DFT results

The (1 0 0) facet of Ba₂ScO₄ (#139) (10.3 Å thick film) was studied in HSE03, where its work function equals 4.94 eV.

The (101̄0) facet of La₃AuAl₃Si₂ (#189) (18.7 Å thick film) was studied in PBEsol, where its work function equals 2.46 eV.

The (1 1 0) facet of CoPt₂Pd (#123) (5.7 Å thick film) was studied in r2SCAN, where its work function equals 5.17 eV.

Within PBEsol, the (0 1 0) facet of TaNi₄Ga (#12) (11.7 Å thick film) is found to have a work function of 4.76 eV.

Within SOGGA, the (010) surface of TiVO4 (Imm2) (9.4 Å film) is found to have a work function of 4.39 eV.

Within BLYP, the (0 1 0) facet of NbPd₂ (#71) (5.9 Å thick film) is found to have a work function of 3.69 eV.

Within PBEsol, the (110) surface of Sc4RuPd3 (P4/mmm) (11.3 Å film) is found to have a work function of 3.84 eV.

Within PBEsol, the (101̄0) facet of Ni₂AgIn₂ (#164) (11.2 Å thick film) is found to have a work function of 4.40 eV.

The (101̄0) facet of Hf₂Ni₄ZnIn (#164) (10.8 Å thick film) was studied in r2SCAN, where its work function equals 3.90 eV.

Within HSE12s, the (1 0 1) facet of Au₅Zn₄Ge (#123) (6.3 Å thick film) is found to have a work function of 4.56 eV.

Within optB88-vdW, the (112̄0) facet of PtPd₃ (#187) (6.8 Å thick film) is found to have a work function of 4.96 eV.

Within r2SCAN+rVV10, the (110) surface of Y2RuNi (Fm-3m) (9.5 Å film) is found to have a work function of 3.56 eV.